Computed values

Compound; System; Theory; Remark; Result
gaseous SnH(SiH3); name: hydrido(silyl)tin; G0W0@ωB97X-D3(BJ)//ωB97X-D3(BJ); not checked against measurements; "electron binding energy of occupied level 2, numbered downward from the highest with degenerate levels taken together 10.1 eV; electron binding energy of occupied level 3, numbered downward from the highest with degenerate levels taken together 12.4 eV; electron binding energy of occupied level 4, numbered downward from the highest with degenerate levels taken together 15.1 eV; electron binding energy of occupied level 5, numbered downward from the highest with degenerate levels taken together 17.8 eV"
gaseous In(vinyl)3; name: trivinylindium; G0W0@ωB97X-D3(BJ)//ωB97X-D3(BJ); not checked against measurements; "electron binding energy of occupied level 2, numbered downward from the highest with degenerate levels taken together 10.0 eV; electron binding energy of occupied level 3, numbered downward from the highest with degenerate levels taken together 10.4 eV; electron binding energy of occupied level 4, numbered downward from the highest with degenerate levels taken together 12.4 eV; electron binding energy of occupied level 5, numbered downward from the highest with degenerate levels taken together 13.7 eV; electron binding energy of occupied level 6, numbered downward from the highest with degenerate levels taken together 14.2 eV; electron binding energy of occupied level 7, numbered downward from the highest with degenerate levels taken together 15.4 eV"
gaseous SnCl2(NH2)2; name: diamidodichlorotin; G0W0@ωB97X-D3(BJ)//ωB97X-D3(BJ); not checked against measurements; "electron binding energy of occupied level 2, numbered downward from the highest with degenerate levels taken together 11.9 eV; electron binding energy of occupied level 3, numbered downward from the highest with degenerate levels taken together 12.1 eV; electron binding energy of occupied level 4, numbered downward from the highest with degenerate levels taken together 12.1 eV; electron binding energy of occupied level 5, numbered downward from the highest with degenerate levels taken together 13.3 eV; electron binding energy of occupied level 6, numbered downward from the highest with degenerate levels taken together 13.9 eV; electron binding energy of occupied level 7, numbered downward from the highest with degenerate levels taken together 14.0 eV"
gaseous Mg(OH)(hfac); name: (hexafluoroacetylacetonato)(hydroxo)magnesium; G0W0@ωB97X-D3(BJ)//ωB97X-D3(BJ); not checked against measurements; "electron binding energy of occupied level 2, numbered downward from the highest with degenerate levels taken together 10.8 eV; electron binding energy of occupied level 3, numbered downward from the highest with degenerate levels taken together 11.7 eV; electron binding energy of occupied level 4, numbered downward from the highest with degenerate levels taken together 12.9 eV; electron binding energy of occupied level 5, numbered downward from the highest with degenerate levels taken together 14.6 eV; electron binding energy of occupied level 6, numbered downward from the highest with degenerate levels taken together 15.3 eV; electron binding energy of occupied level 7, numbered downward from the highest with degenerate levels taken together 15.7 eV"
gaseous Te(OH)(OEt); name: ethoxo(hydroxo)tellurium; G0W0@ωB97X-D3(BJ)//ωB97X-D3(BJ); not checked against measurements; "electron binding energy of occupied level 2, numbered downward from the highest with degenerate levels taken together 10.7 eV; electron binding energy of occupied level 3, numbered downward from the highest with degenerate levels taken together 11.1 eV; electron binding energy of occupied level 4, numbered downward from the highest with degenerate levels taken together 12.4 eV; electron binding energy of occupied level 5, numbered downward from the highest with degenerate levels taken together 12.9 eV; electron binding energy of occupied level 6, numbered downward from the highest with degenerate levels taken together 13.4 eV; electron binding energy of occupied level 7, numbered downward from the highest with degenerate levels taken together 13.7 eV"
gaseous SnF2; name: tin difluoride; G0W0@ωB97X-D3(BJ)//ωB97X-D3(BJ); not checked against measurements; "electron binding energy of occupied level 2, numbered downward from the highest with degenerate levels taken together 13.8 eV; electron binding energy of occupied level 3, numbered downward from the highest with degenerate levels taken together 14.4 eV; electron binding energy of occupied level 4, numbered downward from the highest with degenerate levels taken together 14.9 eV; electron binding energy of occupied level 5, numbered downward from the highest with degenerate levels taken together 17.2 eV; electron binding energy of occupied level 6, numbered downward from the highest with degenerate levels taken together 35.0 eV"
gaseous TeHCl; name: chlorohydridotellurium; G0W0@ωB97X-D3(BJ)//ωB97X-D3(BJ); not checked against measurements; "electron binding energy of occupied level 2, numbered downward from the highest with degenerate levels taken together 11.5 eV; electron binding energy of occupied level 3, numbered downward from the highest with degenerate levels taken together 12.4 eV; electron binding energy of occupied level 4, numbered downward from the highest with degenerate levels taken together 12.9 eV; electron binding energy of occupied level 5, numbered downward from the highest with degenerate levels taken together 14.0 eV; electron binding energy of occupied level 6, numbered downward from the highest with degenerate levels taken together 20.3 eV; electron binding energy of occupied level 7, numbered downward from the highest with degenerate levels taken together 25.4 eV"
gaseous InCl3; name: indium trichloride; G0W0@ωB97X-D3(BJ)//ωB97X-D3(BJ); not checked against measurements; "electron binding energy of occupied level 2, numbered downward from the highest with degenerate levels taken together 12.2 eV; electron binding energy of occupied level 3, numbered downward from the highest with degenerate levels taken together 12.7 eV; electron binding energy of occupied level 4, numbered downward from the highest with degenerate levels taken together 13.4 eV; electron binding energy of occupied level 5, numbered downward from the highest with degenerate levels taken together 15.5 eV; electron binding energy of occupied level 6, numbered downward from the highest with degenerate levels taken together 24.6 eV; electron binding energy of occupied level 7, numbered downward from the highest with degenerate levels taken together 25.2 eV"
gaseous InF2I; name: difluoroiodoindium; G0W0@ωB97X-D3(BJ)//ωB97X-D3(BJ); not checked against measurements; "electron binding energy of occupied level 2, numbered downward from the highest with degenerate levels taken together 12.4 eV; electron binding energy of occupied level 3, numbered downward from the highest with degenerate levels taken together 13.9 eV; electron binding energy of occupied level 4, numbered downward from the highest with degenerate levels taken together 14.3 eV; electron binding energy of occupied level 5, numbered downward from the highest with degenerate levels taken together 14.4 eV; electron binding energy of occupied level 6, numbered downward from the highest with degenerate levels taken together 16.0 eV; electron binding energy of occupied level 7, numbered downward from the highest with degenerate levels taken together 22.0 eV"
gaseous Zn(SiH3)2; name: bis(silyl)zinc; G0W0@ωB97X-D3(BJ)//ωB97X-D3(BJ); not checked against measurements; "electron binding energy of occupied level 2, numbered downward from the highest with degenerate levels taken together 11.4 eV; electron binding energy of occupied level 3, numbered downward from the highest with degenerate levels taken together 12.3 eV; electron binding energy of occupied level 4, numbered downward from the highest with degenerate levels taken together 12.3 eV; electron binding energy of occupied level 5, numbered downward from the highest with degenerate levels taken together 16.8 eV; electron binding energy of occupied level 6, numbered downward from the highest with degenerate levels taken together 17.3 eV; electron binding energy of occupied level 7, numbered downward from the highest with degenerate levels taken together 17.5 eV"
gaseous SnMe3(OAc); name: (acetato)trimethyltin; G0W0@ωB97X-D3(BJ)//ωB97X-D3(BJ); not checked against measurements; "electron binding energy of occupied level 2, numbered downward from the highest with degenerate levels taken together 10.4 eV; electron binding energy of occupied level 3, numbered downward from the highest with degenerate levels taken together 10.5 eV; electron binding energy of occupied level 4, numbered downward from the highest with degenerate levels taken together 11.1 eV; electron binding energy of occupied level 5, numbered downward from the highest with degenerate levels taken together 11.4 eV; electron binding energy of occupied level 6, numbered downward from the highest with degenerate levels taken together 13.5 eV; electron binding energy of occupied level 7, numbered downward from the highest with degenerate levels taken together 13.9 eV"
gaseous PbI4; name: lead tetraiodide; G0W0@ωB97X-D3(BJ)//ωB97X-D3(BJ); not checked against measurements; "electron binding energy of occupied level 2, numbered downward from the highest with degenerate levels taken together 10.4 eV; electron binding energy of occupied level 3, numbered downward from the highest with degenerate levels taken together 11.9 eV; electron binding energy of occupied level 4, numbered downward from the highest with degenerate levels taken together 16.7 eV; electron binding energy of occupied level 5, numbered downward from the highest with degenerate levels taken together 21.2 eV; electron binding energy of occupied level 6, numbered downward from the highest with degenerate levels taken together 22.4 eV"